Computed values

| Formula | Symmetry | Theory | Result |
|---|---|---|---|
| Mn3GeN | I4/mcm, #140 | r2SCAN | Mn–N nearest-neighbor distance 1.99 Å; Mn–Ge nearest-neighbor distance 2.58 Å |
| LaY3Bi4 | Cmmm | r2SCAN+rVV10 | Y–Bi nearest-neighbor distance 3.13 Å; La–Bi nearest-neighbor distance 3.24 Å |
| alpha-V2O5 | Pmmn | r2SCAN+rVV10 | V–O nearest-neighbor distance 1.58 Å |
| RhPd3Te2 | Ibam, #72 | r2SCAN | Rh–Te nearest-neighbor distance 2.67 Å; Pd–Te nearest-neighbor distance 2.70 Å |
| CuRhHf4 | P4/mmm, #123 | r2SCAN | Hf–Rh nearest-neighbor distance 2.81 Å; Hf–Cu nearest-neighbor distance 2.84 Å |
| OsRuNa2O6 | P21/c, #14 | r2SCAN | Os–O nearest-neighbor distance 1.92 Å; Ru–O nearest-neighbor distance 1.95 Å; Na–O nearest-neighbor distance 2.28 Å |
| RhCuF5 | C2/c, #15 | r2SCAN+rVV10 | Cu–F nearest-neighbor distance 1.91 Å; Rh–F nearest-neighbor distance 1.97 Å |
| AuRb2Br2Cl2 | P-1, #2 | r2SCAN+rVV10 | Au–Cl nearest-neighbor distance 2.42 Å; Au–Br nearest-neighbor distance 2.59 Å; Rb–Cl nearest-neighbor distance 3.25 Å |
| Co9MnTi2 | R3m, #160 | r2SCAN | minimum Co–Co interatomic distance 2.42 Å; Ti–Co nearest-neighbor distance 2.46 Å; Mn–Co nearest-neighbor distance 2.49 Å |
| TaNpCe2N6 | P21/c, #14 | r2SCAN | Ta–N nearest-neighbor distance 2.08 Å; Np–N nearest-neighbor distance 2.12 Å; Ce–N nearest-neighbor distance 2.35 Å |
| Br2F5 | P-1, #2 | r2SCAN+rVV10 | Br–F nearest-neighbor distance 1.75 Å |
| Cr2Na2O7 | P-1, #2 | r2SCAN | Cr–O nearest-neighbor distance 1.60 Å; Na–O nearest-neighbor distance 2.34 Å |
| C7H7N3O3 | Pmn21 | r2SCAN+rVV10 | C–H nearest-neighbor distance 1.08 Å; C–N nearest-neighbor distance 1.15 Å; O–N nearest-neighbor distance 1.25 Å; minimum C–C interatomic distance 1.38 Å |
| SrFeIrO5 | P-1 | r2SCAN+U | Fe–O nearest-neighbor distance 1.85 Å; Ir–O nearest-neighbor distance 1.92 Å; Sr–O nearest-neighbor distance 2.44 Å |
| BaSnP2O8 | P-3, #147 | r2SCAN | P–O nearest-neighbor distance 1.51 Å; Sn–O nearest-neighbor distance 2.03 Å; Ba–O nearest-neighbor distance 2.91 Å |
| Pd2La4O | I4/mmm, #139 | r2SCAN | La–O nearest-neighbor distance 2.49 Å; La–Pd nearest-neighbor distance 2.74 Å |
| IrRh2La6N | R3, #146 | r2SCAN | La–N nearest-neighbor distance 2.58 Å; La–Rh nearest-neighbor distance 2.86 Å; La–Ir nearest-neighbor distance 2.88 Å |
| Zn2AgMn | Fm-3m, #225 | r2SCAN | Ag–Zn nearest-neighbor distance 2.69 Å; Mn–Zn nearest-neighbor distance 2.69 Å |
| PuRb2F6 | P-3m1, #164 | r2SCAN+U | Pu–F nearest-neighbor distance 2.16 Å; Rb–F nearest-neighbor distance 2.86 Å |
| Cs2TaBr2Cl4 | I4/mmm | r2SCAN+rVV10 | Ta–Cl nearest-neighbor distance 2.41 Å; Ta–Br nearest-neighbor distance 2.59 Å; Cs–Cl nearest-neighbor distance 3.68 Å |
| Co6YSi6 | P6/mmm, #191 | r2SCAN | minimum Si–Si interatomic distance 2.28 Å; Co–Si nearest-neighbor distance 2.34 Å; Y–Si nearest-neighbor distance 2.64 Å |
| PdRuZrSc | F-43m, #216 | r2SCAN | Sc–Pd nearest-neighbor distance 2.83 Å; Sc–Ru nearest-neighbor distance 2.83 Å; Zr–Ru nearest-neighbor distance 2.83 Å |
| InZnHf2 | I4/mmm, #139 | r2SCAN | Hf–In nearest-neighbor distance 3.01 Å; Hf–Zn nearest-neighbor distance 3.01 Å |
| AgTlNa2Br6 | R3, #146 | r2SCAN+rVV10 | Tl–Br nearest-neighbor distance 2.76 Å; Ag–Br nearest-neighbor distance 2.77 Å; Na–Br nearest-neighbor distance 2.89 Å |
| IrOs2Nb | P4/mmm, #123 | r2SCAN | Nb–Ir nearest-neighbor distance 2.76 Å; minimum Os–Os interatomic distance 2.76 Å |
| Ni9Ge2S2 | I-4m2, #119 | r2SCAN | Ni–S nearest-neighbor distance 2.19 Å; Ni–Ge nearest-neighbor distance 2.47 Å; minimum Ni–Ni interatomic distance 2.48 Å |
| CoMgGe | Pnma, #62 | r2SCAN | Co–Ge nearest-neighbor distance 2.35 Å; Mg–Co nearest-neighbor distance 2.69 Å |
| NiCuTe4 | C2/m, #12 | r2SCAN | Cu–Te nearest-neighbor distance 2.57 Å; Ni–Te nearest-neighbor distance 2.57 Å |
| AgNa6Br8 | Fm-3m, #225 | r2SCAN+rVV10 | Ag–Br nearest-neighbor distance 2.78 Å; Na–Br nearest-neighbor distance 2.92 Å |
| GaZn2IrSr | P4/mmm, #123 | r2SCAN | Ir–Ga nearest-neighbor distance 2.36 Å; Ir–Zn nearest-neighbor distance 2.42 Å; Sr–Zn nearest-neighbor distance 3.38 Å |
| Ta2Ru5CuB2 | P4/mbm | r2SCAN | Ru–B nearest-neighbor distance 2.16 Å; Ru–Cu nearest-neighbor distance 2.55 Å; Ta–B nearest-neighbor distance 2.55 Å |
| Pt4PdRh | Fddd, #70 | r2SCAN | Pd–Pt nearest-neighbor distance 2.76 Å; minimum Pt–Pt interatomic distance 2.76 Å; Rh–Pt nearest-neighbor distance 2.76 Å |